At the r2SCAN+DMFT at 600 K with J = 0.9 eV level, Bi5Ru2O12 in C2/m (j: 0.9, double counting: following, bands: r2scan, kelvin: 600) (remark: sensitive to the assumed scattering) shows a thermoelectric power factor S²σ of the paramagnetic phase at 600 K from DMFT of 0.6 μW/(cm K²).
According to r2SCAN+DMFT at 600 K with a fixed double counting, NiCrTe4 in C2/m (remark: with mostly assumed scattering) has a thermoelectric power factor S²σ of the paramagnetic phase at 600 K from DMFT of 0.0 μW/(cm K²) and a paramagnetic DMFT electronic thermal conductivity at 600 K of 16.7 W/m-K.
At the r2SCAN+DMFT at 600 K with a fixed double counting level, DyFe4B in P6/mmm shows a thermoelectric power factor S²σ of the paramagnetic phase at 600 K from DMFT of 0.0 μW/(cm K²).
According to r2SCAN+DMFT at 600 K with a fixed double counting, LaMn2Si2 in I4/mmm has a thermoelectric power factor S²σ of the paramagnetic phase at 600 K from DMFT of 0.0 μW/(cm K²).
At the r2SCAN+DMFT at 600 K with J = 1.2 eV and a fixed double counting level, Heusler Ni2MnSb (j: 1.2, double counting: fixed, bands: r2scan, kelvin: 600) (remark: sensitive to the assumed scattering) shows a thermoelectric power factor S²σ of the paramagnetic phase at 600 K from DMFT of 3.6 μW/(cm K²).
At the r2SCAN+DMFT at 600 K with a fixed double counting level, Fe3Ni13 in Im-3m (remark: sensitive to the assumed scattering) shows a thermoelectric power factor S²σ of the paramagnetic phase at 600 K from DMFT of 14.2 μW/(cm K²).
According to r2SCAN+DMFT at 600 K with a fixed double counting, TiFeNi6 in P4/mmm (remark: sensitive to the assumed scattering) has a thermoelectric power factor S²σ of the paramagnetic phase at 600 K from DMFT of 9.2 μW/(cm K²).
At the r2SCAN+DMFT at 600 K with a fixed double counting level, SrMnSb2 in P4/nmm (remark: with mostly assumed scattering, and sensitive to the k-mesh) shows a thermoelectric power factor S²σ of the paramagnetic phase at 600 K from DMFT of 3.8 μW/(cm K²).
At the r2SCAN+DMFT at 600 K with a fixed double counting level, Fe5Co in Cmmm shows a thermoelectric power factor S²σ of the paramagnetic phase at 600 K from DMFT of 0.0 μW/(cm K²).